First-principles data

Crystal & Space group & Case & Theory & Remark & Result & measured \\
\hline
Y₂S₂Se & R-3m & - & rMS-RPBEl & - & hole mass (harmonic mean over directions) 1.037 m_e & - \\
YAu₂Al₂ intermetallic & I4/mmm & - & hybrid DFT (HSE06) & - & calculated band gap 0.00 eV & - \\
ordered In₀.₁₂₅Ga₀.₈₇₅Se₀.₈₇₅S₀.₁₂₅ & P3m1 & - & rev-vdW-DF2 & - & hole mass (harmonic mean over directions) 0.205 m_e & - \\
ordered W₀.₆₂₅Mo₀.₃₇₅ & P4/mmm & - & hybrid DFT (HSE06) & - & bulk modulus 318 GPa & - \\
Ni3Pt5Si4 & I-42m & I-42m order with 58% unlike pairs & hybrid DFT (HSE06) & doubtful: it includes the strain energy of another functional's geometry & energy relative to the I-42m order with 75% unlike pairs 23.50 meV/atom & - \\
HSbS₂ & C2/m & - & SCAN+rVV10 & - & electron effective mass 0.40 electron masses & - \\
europium strontium titanium oxide (EuSrTi₂O₆) & I-42m & +0.75% biaxial strain in the (001) plane & DFT-PBEsol & - & density of states within about 0.2 eV of the Fermi level 1.084 states/eV per atom; spin polarisation near the Fermi level 87.14 %; largest spin moment on one atom 6.435 μB; energy relative to the unstrained cell 1.159 meV/atom; mean in-plane stress, positive in tension 2.403 GPa & - \\
Cd3Ag2Zn2P4 & P-3m1 & - & DFT (r2SCAN) & - & density of states within about 0.4 eV of the Fermi level 0.214 states/eV per atom & - \\
LiN3 & R-3m & +1.12% shear strain between [0001] and [1-100] & PET-OMAD-S (machine-learned potential) & - & energy relative to the unstrained cell -0.021 meV/atom; shear stress -0.177 GPa & - \\
Ba6FeCoC8 & P-1 & - & BEEF-vdW & - & calculated band gap 0.00 eV & - \\
Sb₂Se₂Te & R-3m & +2% uniaxial strain along [0001] & PET-OMAD-S+D3(BJ) (machine-learned potential) & - & energy relative to the unstrained cell 1.154 meV/atom; uniaxial stress, positive in tension 0.697 GPa & - \\
Sr3Mg2Bi4 & C2/m & - & MACE-MPA-0 (machine-learned potential) & - & shear modulus (Hill average) 15.97 GPa; Young's modulus (Hill average) 40.53 GPa; Poisson's ratio (Hill average) 0.269; longitudinal speed of sound in a polycrystal 2.864 km/s; transverse speed of sound in a polycrystal 1.609 km/s; elastic Debye temperature 164.0 K & - \\
TaSbO5 & Pmc21 & - & DFT (r2SCAN) & doubtful & calculated band gap 0.82 eV & - \\
barium strontium rhodium hydride (BaSrRhH₅) & Imm2 & +1.2% uniaxial strain along [100] & DFT (r2SCAN) & - & volume 15.1 Å³ per atom & - \\
Ti₂Ta₅ intermetallic & I4/mmm & -3.6% biaxial strain in the (100) plane & PET-OMAD-S (machine-learned potential) & - & energy relative to the unstrained cell 19.71 meV/atom; mean in-plane stress, positive in tension -5.950 GPa & - \\
YPb₂ intermetallic & I4₁/amd & - & hybrid DFT (HSE06) & - & formation energy -0.23 eV per atom & YPb2 (phase not stated): formation enthalpy = -111.7 kJ/mol (direct isoperibol calorimetry) \\